Q: What does GGA-PBE give for a scandium-for-zirconium substitution in cubic Laves phase W2Zr (with 12.5% scandium)?
A: The N(E) within ~0.4 eV of EF is 0.544 states/eV per atom.

Task: estimate the TPSS result for SiC (silicon carbide) in P2_1.
Answer: N(E) within ~0.4 eV of EF 0.162 states/eV per atom

Task: estimate the r²SCAN result for W3GeSi5 in Fmm2.
Answer: N(E) within ~0.4 eV of EF 0.115 states/eV per atom

Q: What does GGA-PBE give for a boron-for-germanium substitution (site 9 of 15) in SnGe15 in Cm (1 of 30 replaced)?
A: The N(E) within ~0.4 eV of EF is 0.101 states/eV per atom.

Q: What does GGA-PBEsol give for Al2Au2Th in P4/nmm?
A: The N(E) within ~0.4 eV of EF is 0.439 states/eV per atom.

Q: What does GGA-PBE give for a tantalum-for-titanium substitution in B27 titanium monosilicide (with 12.5% tantalum) (remark: doubtful: the average over energy may be far from the value at the Fermi level itself, and can even change the other way)?
A: The N(E) within ~0.4 eV of EF is 0.423 states/eV per atom.

Task: estimate the GGA-PBEsol result for a tellurium-for-chlorine substitution in Fe2Sr3O5Cl2 in I4/mmm (with 12.5% tellurium) (remark: not the ground state).
Answer: N(E) within ~0.4 eV of EF 0.324 states/eV per atom, spin polarization near EF -26.39 %, total magnetization of the cell 28.14 μB and largest local magnetic moment (spin contribution) 2.878 μB

Q: What does GGA-PBEsol give for a magnesium-for-lithium substitution (next to 4 As, 4 Fe and 1 P) in Fe2Li2PAs in P4mm (with 25% magnesium)?
A: The N(E) within ~0.4 eV of EF is 0.499 states/eV per atom.

Task: estimate the GGA-PBEsol result for InAl3 in I4/mmm.
Answer: N(E) within ~0.4 eV of EF 0.421 states/eV per atom

Q: What does GGA-PBEsol give for neutral interstitial silver in AgSbTe2 (silver antimony telluride) in R-3m (supercell size: 28 atoms)?
A: The N(E) within ~0.4 eV of EF is 0.279 states/eV per atom.

Q: What does r²SCAN give for a neutral chromium-on-zirconium antisite in CrZrHfN3 in P3m1 (supercell size: 36 atoms)?
A: The N(E) within ~0.4 eV of EF is 0.297 states/eV per atom, the spin polarization near EF is 20.06 %, the total magnetization of the cell is 3.667 μB and the largest local magnetic moment (spin contribution) is 2.657 μB.

Q: What does rev-vdW-DF2 give for ReNbSi in P31m?
A: The N(E) within ~0.4 eV of EF is 0.559 states/eV per atom.

Task: estimate the PBE+D3(BJ) result for MoReS4 in C2/m.
Answer: N(E) within ~0.4 eV of EF 0.409 states/eV per atom

Task: estimate the GGA-PBE result for a hafnium-for-niobium substitution (site 1 of 2) in TaNb2TiC4 in P2/m (with 12.5% hafnium).
Answer: N(E) within ~0.4 eV of EF 0.326 states/eV per atom

Q: What does LDA give for a two-dimensional structure of VSe2 (vanadium diselenide) (+1.6% in-plane biaxial strain)?
A: The N(E) within ~0.4 eV of EF is 0.629 states/eV per atom, the spin polarization near EF is 0.69 % and the largest local magnetic moment (spin contribution) is 0.504 μB.

Q: What does GGA-PBE give for a bismuth-for-germanium substitution (site 3 of 3) in SnSi5C3Ge3 in P3m1 (1 of 9 replaced)?
A: The N(E) within ~0.4 eV of EF is 0.150 states/eV per atom.

Q: What does r²SCAN give for Ti4Zr3N7 in C2/m?
A: The N(E) within ~0.4 eV of EF is 0.410 states/eV per atom.

Task: estimate the LDA result for PtSnTe4 in P2/m.
Answer: N(E) within ~0.4 eV of EF 0.401 states/eV per atom

Q: What does r²SCAN give for AlCuCo in F-43m?
A: The N(E) within ~0.4 eV of EF is 1.028 states/eV per atom, the spin polarization near EF is -61.20 % and the largest local magnetic moment (spin contribution) is 1.607 μB.

Task: estimate the rSCAN result for a niobium-for-titanium substitution in MoTiN2 in P-6m2 (with 25% niobium).
Answer: N(E) within ~0.4 eV of EF 0.236 states/eV per atom

Q: What does LDA give for a neutral vacancy on the tantalum sublattice in SnTa3 in Pm-3n (supercell size: 32 atoms) (remark: doubtful: the average over energy may be far from the value at the Fermi level itself, and can even change the other way)?
A: The N(E) within ~0.4 eV of EF is 0.877 states/eV per atom.

Task: estimate the PW91 result for Sn5Ge3Si2 in Cm.
Answer: N(E) within ~0.4 eV of EF 0.094 states/eV per atom

Q: What does GGA-PBE give for Ag2Ta2S3Te3 in Amm2?
A: The N(E) within ~0.4 eV of EF is 0.187 states/eV per atom.

Task: estimate the rev-vdW-DF2 result for Ti3WSi2Ge2 in Pm.
Answer: N(E) within ~0.4 eV of EF 0.637 states/eV per atom